| Compound | Symmetry | Case | Method | Remark | Result |
|---|---|---|---|---|---|
| Th-Al compound Th3Al4 | #71 | - | DFT (r2SCAN) | - | density 7.44 g/cm³; cohesive energy 5.01 eV/atom; states at Fermi level 0.491 per eV per atom |
| Pt/Re/Ru(0001), 0 °C | - | - | RPBE | - | lowest exchange energy with the second layer 0.27 eV |
| delafossite LuAgO2 | - | - | hybrid DFT (HSE06) | - | calculated band gap 3.52 eV |
| BaPd2 | P6/mmm | (11-21) surface | DFT-PBE | - | work function 2.33 eV |
| ZrNF | P4/nmm | - | hybrid DFT (HSE06) | - | calculated least direct gap 3.46 eV |
| Dy-Ni-Al compound Dy3Ni6Al2 | #229 | - | DFT (r2SCAN) | 4f moments left out | net moment 0.00 μB/atom |
| Sc5CO4 | #87 | - | DFT (r2SCAN) | - | energy of formation -2.81 eV/atom |
| ZrNBr | Pmmn | - | rev-vdW-DF2 | - | net moment 0.00 μB/atom |